DFT results

[DFT-r2SCAN] ordered Zn₀.₅Hg₀.₅Se₀.₅Te₀.₅(11-20) surface (R3m, rhombohedral), film thickness 6.4 Å: mean distance to the closest neighbouring atom = 2.545 Å, film thickness t from the outermost nuclear positions = 5.079 Å, shortest interatomic distance = 2.426 Å
[DFT-r2SCAN] IrPtPd2Si4 (Pm), Cd substituting for Pd (next to 2 Pd, 2 Pt and 6 Si), 25% Cd: density of electronic states g(E) within roughly 0.4 eV on either side of the Fermi level = 0.243 states/eV per atom
[DFT-PBEsol] AuInTe₂ (R3m, rhombohedral), silicon atom occupying an indium lattice site, dopant: Si, 14.3%: a-axis length = 4.541 Å, cell parameter along the c axis = 21.66 Å, mean dopant-site bond length (CN = 4) = 2.762 Å, volume change per atom = -1.119 %
[rSCAN] LiAg₂(0001) surface (P-3m1, trigonal), film thickness 6.8 Å: density of electronic states g(E) within roughly 0.2 eV on either side of the Fermi level = 0.301 states/eV per atom
[DFT-r2SCAN] tetragonal GeO₂(100) surface, film thickness 6.7 Å: valence band maximum below the vacuum level = 8.88 eV
[PBE0] Li₅NCl₂ (R-3m, rhombohedral), carbon atom occupying a nitrogen lattice site, substitution level 1/4: calculated widest gap in the density of states around EF = 1.460 eV, calculated energy separation between the highest filled and lowest empty states = 0.000 eV, net μ_spin per cell = 1 μ_B, max. atomic spin moment ms = 0.374 μ_B
[DFT-r2SCAN] C, Si substituting for C in a sheet, 1 in 32: calculated energy separation between the highest filled and lowest empty states = 0.133 eV
[DFT (LDA)] TiS(11-20) surface (P-6m2, hexagonal), film thickness 9.8 Å: workfunction = 3.74 eV
[DFT-PBEsol] ordered Cs₀.₂₅Rb₀.₇₅(110) surface (Fm-3m, cubic), film thickness 4.0 Å: workfunction = 2.22 eV
[DFT-PBE] monoclinic ZrO2 (P21/c), neutral Zr vacancy, 24-atom cell: average outward displacement of the defect's nearest neighbors = 0.185 Å, maximum atomic displacement in the host lattice = 0.360 Å
[r2SCAN+D3(BJ)] TaMoS₂Se₂ (P-6m2, hexagonal), neutral missing molybdenum atom, 24-atom host supercell, chemical potentials taken from the elemental phases: formation enthalpy = 5.56 eV
[DFT-PBE] AgCuIn₄(100) surface (I422, tetragonal), film thickness 13.7 Å: workfunction = 3.94 eV
[SevenNet-l3i5 (machine-learned potential)] β-Si3N4 (P63/m), (0001) surface, 5.9 Å film: surface formation energy = 2.62 J m-2 [expt.: Si3N4 (phase not stated): mean surface energy 1.8 J/m² (clean powder)]
[r2SCAN+D3(BJ)] ordered GaSe₀.₅S₀.₅ (Cm, monoclinic), sheet, number of layers: 4: cleavage energy Ecl = 0.26 J m-2
[DFT-PBE] Ga₂NAs(11-20) surface (R3m, rhombohedral), film thickness 5.4 Å: electron affinity (EA) = 4.62 eV
[DFT-PBEsol] Al₂GaBNP₃ (Amm2, orthorhombic): calculated energy gap = 0.00 eV